First-principles data

Calculations on O$_2$Zr (space group #60) with r²SCAN yield a harmonic average of the effective mass of holes over crystal directions of 2.096 m0 and a maximum phonon frequency at Γ (simulation cell) of 767.3 cm⁻¹.
With PBE, we obtain for CdO$_8$W$_2$Zn (space group #3) (uniaxially strained by -1.2% along [100]) (remark: doubtful) a harmonic average of the effective mass of holes over crystal directions of 1.622 m0.
Calculations on AlO$_4$P (space group #82) ((001) plane strained biaxially by -2.25%, remaining dimensions unchanged) with PBEsol (remark: doubtful) yield a harmonic average of the effective mass of holes over crystal directions of 5.911 m0.
With PBEsol, we obtain for RbAsF6 (space group R-3) (remark: doubtful: two programs disagree under PBEsol) a harmonic average of the effective mass of holes over crystal directions of 6.651 m0.
Calculations on S$_2$Zr (space group #164) (-0.5% (0001) biaxial strain) with TASK yield a harmonic average of the effective mass of holes over crystal directions of 0.688 m0.
Calculations on AuRb$_5$Sb$_2$ (space group #166) with PBE (remark: doubtful) yield a harmonic average of the effective mass of holes over crystal directions of 1.147 m0.
Calculations on NbO$_4$Y (space group #115) with PBEsol (remark: doubtful) yield a harmonic average of the effective mass of holes over crystal directions of 1.372 m0.
With r²SCAN, we obtain for Li$_2$NbO$_6$Ta (space group #148) (+4.5% (0001) biaxial strain) (remark: doubtful) a harmonic average of the effective mass of holes over crystal directions of 2.063 m0.